Bi3Al2Te3Br9 (space group Cm), orbitals: Al Bi Br Te by r2SCAN+D4 → relative Br-p weight at the valence band edge of the isolated layer 100 %, Te s-orbital character of the VBM in the freestanding monolayer 0.0 %, relative Te-p weight at the valence band edge of the isolated layer 0.0 %, proportion of aluminum s states at the bottom of the conduction band of a free-standing single layer 0.0 %, Al p-projected share of the lowest unoccupied states of the isolated monolayer 0.0 %, proportion of bismuth s states at the bottom of the conduction band of a free-standing single layer 1 %